Computed values

When a Zn dopant on a Ge site in rutile germanium dioxide (charge 0, spin 1, about Cs symmetry, nucleus: O with 3 Ge at 1.89 to 1.90 Å, 2.63 Å from the atom with the most spin, mean of 2 alike) is calculated with hybrid DFT (HSE06), the smallest-magnitude principal value of the ¹⁷O hyperfine tensor is 0.79 MHz, the ¹⁷O A-tensor eigenvalue of intermediate magnitude is 1.05 MHz, the ¹⁷O HFC principal value A_ii (greatest in magnitude) is -7.64 MHz and the core-polarisation term of the isotropic ¹⁷O HFCC is 2.32 MHz.

When an O atom (bonded to 1 Ga and 2 Zn; 3.63 Å from the defect) at interstitial H (charge +1; as a hydroxyl; nearest metals Ga at 2.2 Å, Zn at 2.3 Å, Zn at 2.3 Å, Zn at 2.7 Å and Zn at 2.8 Å) in amorphous In-Ga-Zn-O (In:Ga:Zn = 1:3:6) is calculated with LAK on r²SCAN geometries (remark: such values missed their lab check; a learned potential made the glass; includes a lasting rearrangement of the glass), the ¹⁷O C_Q is 5.16 MHz.

We ran HSE06 at r²SCAN's lattice on a pair made of a N dopant on an O site and a N dopant on an O site in bixbyite yttrium oxide (charge +2, C2 symmetry, local vibrational mode: the only one, mainly a stretch of N-N) (remark: its lab check passed, but had no case like this) and found that its harmonic wavenumber is 1510 cm-1.

When an adsorbed Sb monomer at a type-B step (triangular microfacet) on Au(111) is calculated with transition-state theory on r²SCAN+rVV10 (remark: this method missed its lab check on barriers), the k_edge per path for hopping along the step foot (T = 25 °C) is 43000 s⁻¹, the k_edge per path for hopping along the step foot (T = 100 °C) is 1.4e+06 s⁻¹, the k_edge per path for hopping along the step foot (T = 250 °C) is 7.4e+07 s⁻¹ and the k_edge per path for hopping along the step foot (T = 400 °C) is 6.7e+08 s⁻¹.

When the ligand transfer F* + TiBr4 → Br* + TiFBr3, which hands Br to a top Zn atom (originally bonded to 4 F and 1 O) on fluorinated (10-10)-oriented wurtzite ZnO, fluorine areal density 11.9×10¹⁴ cm⁻² (1.34 nm² surface cell) is calculated with transition-state theory on RPBE//r²SCAN+rVV10 (remark: r2SCAN+rVV10 missed its lab check on barriers; a higher saddle may lie on the way; a lower path may exist; the barrier may be largely the molecule's release from another site; the surface is metastable, as it has a lower form), the log10 r (r in s⁻¹ per free site) from the gas phase at 1 Torr, 350 °C is -5.3.

When the reaction In-O + HCl → In-Cl + H-O of one molecule with one In-O bond in In₂O₃ in non-crystalline form (product, typical 2.24 Å bond, attacked In [6 O], leaving O [4 In, 90°, 110° and 167° to the bond]) is calculated with r²SCAN+rVV10 (remark: a learned potential made the glass; other bonds change too; the molecule falls apart with no barrier), the net atomic charge on the attacked In (Bader) is 1.87 e, the Bader charge on the leaving O atom is -1.30 e, the Bader charge of the chlorine from the molecule is -0.65 e and the Bader charge on the transferred H atom is 0.59 e.

We ran PBEsol on HSE06 geometries on B on Si's site next to N on O's site in Si2N2O [Cmc21] (charge -1, spin 1/2, about C1 symmetry, nucleus: N with 1 B at 1.60 Å and 2 Si at 1.71 Å, 2.52 Å from the atom with the most spin) and found that its isotropic part of the nitrogen-14 hyperfine tensor is 4.19 MHz, its dipolar hyperfine coupling T of ¹⁴N (A∥ = A_iso + 2T) is 3.16 MHz, its ¹⁴N quadrupole coupling constant e²qQ/h is -2.00 MHz and its local spin population from Voronoi analysis is 0.059 electrons.

When a Mn dopant on a Ti site in antiferrodistortive strontium titanate (charge 0, spin 3/2, about C1 symmetry, nucleus: O with 1 Ti at 1.92 Å, 1 Mn at 1.95 Å and 2 Sr at 2.66 to 2.69 Å, 1.95 Å from the atom with the most spin) is calculated with PBEsol on HSE06 geometries (remark: some of the distortion may be the host's own; its structure isn't quite that of the measured centre), the isotropic ¹⁷O hyperfine constant A_iso is 0.55 MHz, the ¹⁷O anisotropic hfi parameter (A∥ − a)/2 is 1.64 MHz, the ¹⁷O nuclear quadrupole coupling e²Qq/h is -3.11 MHz and the local spin population from Voronoi analysis is 0.025 electrons.

When an H atom (neighbours Zn at 1.66 Å (which has 3 O), Zn at 1.71 Å (3 O); nearest O at 2.60 and 2.64 Å) at an O vacancy holding one H (charge -1; as H on metal; the missing O was bonded to 1 In, 1 Ga and 2 Zn; nearest metals Ga at 1.5 Å, Zn at 1.9 Å, In at 2.0 Å, Zn at 2.7 Å and Zn at 2.8 Å) in amorphous In-Ga-Zn-O (In:Ga:Zn = 5:1:6) is calculated with DFT (r2SCAN) (remark: such values missed their lab check, which had only other elements; a learned potential made the glass; it may ionize in a larger cell; metals trap two of the electrons, and in HSE06 such forms are almost never as stable as charge +1), the nuclear quadrupole coupling constant C_Q of ²H is 0.066 MHz and the quadrupolar asymmetry parameter η_Q is 0.39.

We ran r²SCAN on HSE06 geometries on a pair made of a Cl dopant on an O site and an O interstitial in α-alumina (charge 0, spin 1/2, about C1 symmetry, nucleus: Al with 7 O at 1.87 to 2.18 Å, 1.95 Å from the atom with the most spin) (remark: this charge is never the stable one) and found that its ²⁷Al quadrupolar coupling constant is 2.75 MHz and its local spin population from Voronoi analysis is -0.007 electrons.

We ran PBE0-D3(BJ) on r²SCAN+rVV10 geometries on the reaction W-O + HCl → W-Cl + H-O of one molecule with one W-O bond in WO₃ in non-crystalline form (at one 1.7 Å bond picked for a low transition state, with the attacked W bonded to 5 O, and the leaving O to 1 W) (remark: a learned potential made the glass; its cells are open ones, with large voids; the attacked bond doesn't fully break) and found that its calculated electronic gap of the cell at k = 0 in the transition state (TS) is 4.33 eV and its calculated cell bandgap at the Γ point after the reaction is 4.26 eV.

We ran RPBE on rescaled rev-vdW-DF2 geometries on Nb_Ti defect at a depth of 1.3 Å in Si-terminated C49-TiSi₂(021) (cell axes ordered a < c < b) (remark: the same calculation in rev-vdW-DF2 missed its lab check on pure metals; the real surface would probably be partly covered by its own adatoms) and found that its energy to replace one titanium atom with niobium using the elemental solids as reservoirs is 0.16 eV and its E_segr from a like site at 4.5 Å depth to this site (negative if exothermic) is -0.06 eV.

When a pair made of an Al dopant on a Hf site and a Ti dopant on a Hf site in ordered Hf₀.₅Zr₀.₅O₂ [Pc, monoclinic] (polar orthorhombic phase, Hf and Zr in alternate (001) planes, charge 0, spin 1/2, about C1 symmetry, nucleus: O with 1 Al at 2.02 Å, 1 Hf at 2.05 Å, 1 Zr at 2.19 Å and 1 O at 2.26 Å, 2.26 Å from the atom with the most spin) is calculated with hybrid DFT (HSE06) (remark: a lower, rearranged state exists), the isotropic ¹⁷O hyperfine constant A_iso is -59.2 MHz, the ¹⁷O anisotropic hfi parameter (A∥ − a)/2 is -38.0 MHz, the ¹⁷O nuclear quadrupole coupling e²Qq/h is -2.61 MHz, the electric field gradient asymmetry parameter is 0.45, the local spin population from Voronoi analysis is 0.227 electrons and the spin-up minus spin-down s occupation in the atom's PAW sphere is 0.009 electrons.

When a Be dopant on a Pd site in palladium silicide (Pd₂Si) [P-62m, hexagonal] (most favorable crystallographically distinct site) is calculated with DFT (r2SCAN) (remark: not checked against measurements), the Be impurity formation energy, referenced to bulk Be and bulk Pd is 1.11 eV.

When the reaction Si-C + H2S → Si-SH + H-C of one molecule with one Si-C bond in OSG network (SiCOH) of composition Si₃₂C₁₆O₄₈H₃₂ whose bridging units are 25% CH₂ (product state for one representative 1.84 Å Si–C bond, attacked Si initially coordinated by 3 O and 1 C, leaving C by 2 H and 2 Si at 110°, 110° and 110° to that bond) is calculated with r²SCAN+rVV10 (remark: the glass is a bond-switching model), the interatomic distance from the attacked Si center to the leaving-group C is 3.53 Å, the Si···S separation of the attacked centre and the guest molecule's S is 2.16 Å, the S(molecule)–H(transferred) distance is 2.65 Å and the interatomic distance between the departing C and the migrating H is 1.09 Å.

We ran r²SCAN+rVV10 on a surface Ti atom (bonded to 5 N, and to O of the adsorbate; 0.1 Å below the adsorbate-free surface's top heavy atom; one of 3 alike) beside intact adsorbed Si(OEt)4 on TiN(100) (clean surface) (surface concentration Γ = 0.86 nm⁻²) and found that its shortest Ti–N bond length is 2.04 Å, its maximum Ti–N bond length is 2.22 Å and its d(Ti–O_ads) is 2.10 Å.

When fluorine in-diffusion at Rh(111) (the most weakly bound atom of an adsorbed layer of 5.3 F atoms/nm² (3 per cell), with the others left on the surface, from its most stable site on the surface to that 2.15 to 4.3 Å deep) is calculated with rev-vdW-DF2 (remark: not checked against measurements; a lower route may have been missed), the effective barrier for the overall process, ZPE not included is 5.77 eV, the ZPE(TS) − ZPE(IS) is 0.02 eV and the frequency prefactor evaluated at 300 °C is 8.3e+11 s⁻¹.

We ran DFT (r2SCAN) on interstitial H in amorphous In-W oxide (In:W = 5:1) (charge -1, with H bonded to In at 1.87 Å, In at 1.94 Å, and 2.54 Å from the nearest O) (remark: a learned potential made the glass; this method's wavenumbers just missed their lab check) and found that its highest-frequency H vibrational mode (harmonic) is 1366 cm-1 and its Bader charge of the hydrogen atom is -0.40 e.

We ran r²SCAN+rVV10 on Nb on Bi's site in BiSbTe3 [P2/m] (an ordered alloy) and found that its nearest-neighbour Nb–Te distance, charge state -1 is 2.86 Å and its off-center displacement of Nb (charge state -1) is 0.17 Å.

We ran PBEsol on rescaled r²SCAN geometries on one additional N atom incorporated in an amorphous Ta₅₀N₃₂O₁₈ matrix (single cell, lowest-energy site, Ta neighbors at 2.06, 2.11, 2.14 and 2.20 Å, no ZPE) (remark: not checked against measurements; a cell of the glass isn't fully settled; a most stable site has a host atom moved to another place, and a lower one may have been missed; a learned potential made the glass) and found that its ΔE_sol per atom from N₂(g) at the lowest-energy site is -2.56 eV.

We ran DFT (r2SCAN) on V substituting for Si at the Si-core Lomer edge dislocation in silicon carbide (SiC) [F-43m, cubic] (Burgers vector 1/2⟨110⟩, line along ⟨110⟩, glide plane (001), core structure: 5/7 ring, one defect per 12.3 Å of line) (remark: this method missed its lab check in Si; the crystal between the cell's cores is strongly sheared) and found that its E_b to the dislocation (E_b > 0 attractive), E_F at midgap, q_core = 0, q_bulk = +1 is 0.85 eV, its segregation energy to the dislocation for charge state +1, sign chosen so that positive means attraction is 0.67 eV and its segregation energy to the dislocation for charge state 0, sign chosen so that positive means attraction is 1.06 eV.

We ran r²SCAN+rVV10 on F-adsorbed ZrN(100) (θ = 9.5 F/nm², initially adsorbate-free surface) (0.84 nm² surface cell) (remark: a rebuilt layer, which a real surface needn't reach; from a provisional projection; its electronic state is in doubt) and found that its mean ICOHP in the starting surface of the zirconium–nitrogen back bonds that remain intact, surface Zr subsequently bonded to 1 added F is -3.69 eV and its post-modification mean ICOHP of surviving back bonds to N at surface Zr bonded to 1 added F is -3.62 eV.

We ran rev-vdW-DF2 on a bilayer of GaSe-type GaInTe2 (Te-Ga-In-Te from the bottom) in AbbA BccB stacking (sites labeled bottom to top, uppercase for anions and lowercase for cations) (remark: not checked against measurements) and found that its VBM energy with the top-side vacuum level set to zero is -5.271 eV and its energy of the conduction band bottom with the top-side vacuum level set to zero is -4.510 eV.

When a Si atom (bonded to 4 O at 1.57 to 1.78 Å; 1.9 Å from the defect's centre; 5.1 Å into the amorphous SiO2 from the interface) at an O vacancy (charge +2; 5.7 Å into the amorphous SiO2 from the interface) in a stack of amorphous SiO₂ on an amorphous InGaZnO₄ substrate (structural model 2) is calculated with PBEsol ΔSCF on HSE06 geometries (remark: atoms' shifts narrowly missed their lab check; one small model of the interface; atoms move off their sites; the frozen core made Si's shifts 12% too large in test molecules), the change in the same atom's Si 2p binding energy on introducing the defect is 2.12 eV, the Si 2p ΔBE, initial-state part (with defect minus without, same atom) is 2.25 eV and the core-hole screening contribution to the Si 2p shift with respect to the same atom in the absence of the defect is -0.13 eV.